Computed values

1. Si5C3 [R3m], -2% uniaxial strain along [0001]: rMS-RPBEl theoretical band gap 0.00 eV
2. trigonal ordered Cd0.5Mg0.5Se0.25Te0.75 [P3m1, No. 156], strained +4.5% in shear between [1-100] and [11-20]: rSCAN theoretical band gap 1.56 eV
3. trigonal Ti3VC2Sn2 [P3m1, No. 156]: HSE12 theoretical band gap 0.00 eV
4. monoclinic Cd4MgZnSe5Te [Cm, No. 8]: r2SCAN0+SOC theoretical band gap 2.46 eV
5. trigonal Ga2NAs [P3m1, No. 156], under biaxial strain of +1% in the (11-20) plane: LAK theoretical band gap 0.00 eV
6. rhombohedral Hf2In2N [R-3m, No. 166], with the lattice vectors of Ti2In2N: PBEsol theoretical band gap 0.00 eV
7. LiCuS [F-43m]: LDA theoretical band gap 0.76 eV; vs measured: LiCuS (phase not stated): optical gap 2.0 eV (assuming indirect transition, sputtered film, optical transmission and reflection)
8. monoclinic Ga2Al2N3Sb [Cm, No. 8]: PBEsol theoretical band gap 0.00 eV
9. monoclinic ordered Cd0.25Hg0.75O [Pm, No. 6], under biaxial strain of -2% in the (010) plane: HSEsol+SOC theoretical band gap 1.45 eV
10. rhombohedral Ba2SrW2O9 [R-3m, No. 166], strained +1.12% in shear between [1-100] and [0001]: rSCAN theoretical band gap 3.12 eV
11. L10 titanium aluminide, strained +1.2% in shear between [001] and [110]: SCAN theoretical band gap 0.00 eV; vs measured: unstrained TiAl (phase not stated): band gap 0 eV (metallic, no gap)
12. tetragonal K2SrSiO4 [I-42m, No. 121]: HSE06 theoretical band gap 4.74 eV
13. cubic LaScAl2 [Fm-3m, No. 225]: HSE06 theoretical band gap 0.00 eV
14. CaMg3La2 [P4/mmm], on the lattice of SrMg3La2: HSE06 theoretical band gap 0.00 eV
15. SrCd4Se2S3 [Immm]: GW (G₀W₀@HSE06) theoretical band gap 1.42 eV
16. tetragonal MoFe2Rh [I4/mmm, No. 139]: vdW-DF-cx+SOC theoretical band gap 0.00 eV
17. monoclinic CrAuSe4 [P2/m, No. 10]: HSE06 theoretical band gap 0.60 eV
18. TaNbMoSi6 [P2]: r2SCAN+SOC theoretical band gap 0.00 eV
19. Mg4ZnS5 [I-4m2]: r2SCAN+rVV10 theoretical band gap 3.62 eV
20. orthorhombic TiVSn2O8 [Immm, No. 71]: HSE06 theoretical band gap 3.00 eV
21. orthorhombic VMoP2 [Imm2, No. 44]: LDA+SOC theoretical band gap 0.00 eV
22. orthorhombic TiIr [Cmmm, No. 65]: LDA theoretical band gap 0.00 eV; vs measured: TiIr (phase not stated): band gap 0 eV (a metal, no gap)
23. rhombohedral YAsO3 [R3m, No. 160]: HSE06 theoretical band gap 5.58 eV
24. trigonal Hf3C2N [P-3m1, No. 164], strained +3.6% in shear between [0001] and [1-100]: r2SCAN+SOC theoretical band gap 0.00 eV
25. cubic Sc3ZnO [Pm-3m, No. 221]: HSEsol theoretical band gap 0.00 eV
26. orthorhombic Gd2CoIr5Pt4 [Immm, No. 71]: HISS (remark: doubtful: the cell isn't fully relaxed) theoretical band gap 0.00 eV
27. rhombohedral BaSrPdGa [R3m, No. 160]: HSE06 theoretical band gap 0.00 eV
28. orthorhombic copper zinc silicon sulfide (Cu2ZnSiS4) [Pmn21, No. 31]: GW (G₀W₀@r2SCAN) theoretical band gap 2.28 eV; vs measured: band gap 2.94 eV (orthorhombic, wurtzite-derived)
29. AuAlSe2 [Pccm]: DD-RSH-CAM theoretical band gap 3.05 eV
30. triclinic ordered Zn1.5Cd0.5GaPN4 [P1, No. 1]: HISS theoretical band gap 4.12 eV
31. cubic Al2Zr2O7 [Fd-3m, No. 227]: PBEsol theoretical band gap 0.00 eV
32. stannite-type CuMn2InSe4 [I-42m, No. 121]: PBEsol+DMFT theoretical band gap 1.04 eV